Simulation summary

At the MACE-MPA-0 (machine-learned potential) level, PtCoCu2Al6 [P3m1] shows a G_H of 70.52 GPa, a polycrystalline Young's modulus (Hill) of 180.2 GPa, a c11 of 213.8 GPa, a c12 of 85.36 GPa, a c13 of 85.00 GPa and a c33 of 285.5 GPa.
According to PET-MAD-S 1.6 (machine-learned potential), RbK2Cu3Sb2 [R-3m] has a G_H of 10.43 GPa, a polycrystalline Young's modulus (Hill) of 26.91 GPa, a c11 of 33.20 GPa, a c12 of 13.65 GPa, a c13 of 14.67 GPa and a c33 of 40.24 GPa.